r2SCAN+rVV10 predicts that Al25.1Hf11.7Si5O32.6N25.6 glass (remark: a learned potential made the glass; this method failed its lab check; its conductivities tend to be low) has a Allen-Feldman thermal conductivity at 300 K of 0.936 W/(m K) and a thermal diffusivity at 300 K of 0.394 mm²/s. r2SCAN with HSE06's shift predicts that GeTeS glass (atomic ratio Ge:Te:S = 19:22:59) (remark: a learned potential made the glass; this method failed a lab check: Tauc gap, between like materials) has a calculated Tauc gap of 1.432 eV. r2SCAN+rVV10 predicts that GeTeSe glass (atomic ratio Ge:Te:Se = 8:32:60) (remark: a learned potential made the glass) has a density of 4.864 g/cm³, a Young's modulus of 15.981 GPa, a mean coordination of 2.292, a mean bond length of 2.523 Å and a formation energy of 0.028 eV/atom. r2SCAN+rVV10 predicts that Al11.3Si11.3Mg9.8P5.3O62.4 glass (remark: a learned potential made the glass) has a harmonic heat capacity (100 K) of 0.266 J/(g K), a harmonic heat capacity (150 K) of 0.433 J/(g K), a harmonic heat capacity (200 K) of 0.573 J/(g K), a harmonic heat capacity (250 K) of 0.687 J/(g K), a harmonic heat capacity (300 K) of 0.780 J/(g K) and a harmonic heat capacity (400 K) of 0.914 J/(g K). r2SCAN+rVV10 predicts that Hf18.4Si11.2Al4.4O65.9 glass (remark: a learned potential made the glass) has a density of 5.97 g/cm³. r2SCAN+rVV10 gives GeSbTeS glass (atomic ratio Ge:Sb:Te:S = 24:8:18:50) (remark: a learned potential made the glass; this method failed its lab check; its conductivities tend to be low) a Allen-Feldman thermal conductivity (600 K) of 0.172 W/(m K). r2SCAN+rVV10 predicts that amorphous Hf51Nb31Y18 oxide (remark: a learned potential made the glass) has a Cahill-Pohl minimum thermal conductivity at 300 K of 0.92 W/(m K), a Cahill-Pohl minimum thermal conductivity at high temperature of 1.0 W/(m K), a longitudinal speed of sound of 4.88 km/s and a transverse speed of sound of 2.60 km/s. r²SCAN predicts that Hf30.5Y3.4O66.1 glass (remark: a learned potential made the glass) has a static dielectric constant of 20.210.